Simulation summary

regular Si-Si bond with added O near the interface of SiO2 on Si0.75Ge0.25(001) strained to Si, 1.6 Å deep in Si0.75Ge0.25, measured from interface 1 by HISS (remark: one site in one model; not checked against measurements) => passivation reaction energy (negative if exothermic) exchanging atoms with O2 molecules (Fermi level at mid-gap of Si0.75Ge0.25) -4.63 eV, passivation reaction energy (negative if exothermic) from H2O, releasing H2 (Fermi level at mid-gap of Si0.75Ge0.25) -1.87 eV
V_P-O complex near the interface of Al2O3 on In-terminated InP(001), 2.0 Å into InP from interface 1 (cation-terminated top (001) face of InP, in contact with Al2O3) by HISS (remark: one site in one model; includes a wider rearrangement of the stack; not checked against measurements) => passivation reaction energy (negative if exothermic) exchanging atoms with O2 molecules (Fermi level at mid-gap of InP) -2.80 eV, passivation reaction energy (negative if exothermic) from H2O, releasing H2 (Fermi level at mid-gap of InP) -0.04 eV
V_N + O near the Si3N4/Si(001) interface, at a depth of 2.1 Å in amorphous Si3N4 from interface 1 by HSE06 hybrid DFT (remark: one site in one model; a lower state of another sort isn't counted; includes a wider rearrangement of the stack; the defect moves or rebonds away from this site; not checked against measurements) => passivation reaction energy (negative if exothermic) exchanging atoms with O2 molecules (Fermi level at mid-gap of Si) -5.92 eV, passivation reaction energy (negative if exothermic) from H2O, releasing H2 (Fermi level at mid-gap of Si) -3.31 eV